Simulation summary

BiSF (P63mc) was studied in HSE06 hybrid DFT, where its a-axis length equals 4.012 Å, its cell length c equals 9.546 Å, its crystal density equals 6.490 g cm⁻³, its average nearest-neighbor distance equals 2.548 Å and its shortest interatomic contact equals 2.457 Å.

Cd_Al in AlCu2AuS4 (I-42m) (1 of 4 replaced) was studied in r2SCAN+SOC (remark: doubtful: it includes the strain energy of another functional's geometry), where its energy of substitution equals 2.15 eV.

Within DFT (PBEsol), HgZn3Cd2S5Te (P1) is found to have a hole effective mass (harmonic mean over directions) of 0.254 m₀ and a mixing energy relative to Cd2Zn4S5Te and Cd2Hg4S5Te in the P3 structure of -4.793 meV/atom.

a K3H2F(100) slab (Immm) (9.7 Å thick film) was studied in DFT-LDA, where its ionization energy equals 3.30 eV.

VTi2Si2Ge (Cmmm) was studied in r2SCAN meta-GGA, where its density of states within about 0.2 eV of the Fermi energy equals 0.564 states/eV per atom.

A (11-20) film of HfTe (about 7 Å thick) was studied in DFT (PBEsol), where its E_vac − E_CBM equals 3.68 eV.

N_O (3-fold site) in Cu2SrO3 (Cmmm) (1 of 18 replaced) was studied in DFT (PBEsol), where its energy of substitution equals 3.46 eV.

Within DFT-LDA, Y_Ca in Ag2Ca (Imma) (1 of 8 replaced) (remark: doubtful: it includes the strain energy of another functional's geometry) is found to have an energy of substitution of -0.02 eV.

Zr4CN3 (P-3m1) was studied in PET-OMat-S (machine-learned potential), where its lowest Γ-point phonon frequency excluding acoustic modes (imaginary reported as negative) equals 108.2 cm⁻¹.

Cu substituting for In in wurtzite InAs (P63mc) (1 in 18) was studied in r2SCAN+D3(BJ)-ATM (remark: doubtful), where its energy of substitution equals 1.90 eV.

BaPdAg2Ga4 (R-3m) was studied in PBEsol+DMFT, where its largest long-lived d-shell local moment in the paramagnetic state equals 0.000 μ_B, its maximum equal-time d-shell moment equals 0.714 μ_B and its mass enhancement m*/m equals 1.002.

Within DFT (PBEsol), Ga13Pb2As12Sb3 (Cm) (close pair) is found to have an a-axis length of 7.267 Å, a unit-cell parameter b of 12.54 Å, a cell length c of 16.95 Å and a d_min(Pb–Pb) of 4.189 Å.

a Ru2Cr(100) slab (C2/m) (9.3 Å thick film) was studied in HSE06 hybrid DFT, where its calculated energy gap equals 0.00 eV.

Within r2SCAN+SOC, a Ti2HfSi2(100) slab (P4/mbm) (10.3 Å thick film) is found to have a surface energy γ of 2.53 J/m^2.

Within HSE12s+SOC, TaHfB4 (P6/mmm) is found to have a density of states within about 0.2 eV of the Fermi energy of 0.188 states/eV per atom.

Within HSE06 hybrid DFT, the (11-20) surface of Zr2Pd3NiAl2 (P3m1) (10.5 Å film) is found to have a density of states within about 0.2 eV of the Fermi energy of 0.450 states/eV per atom.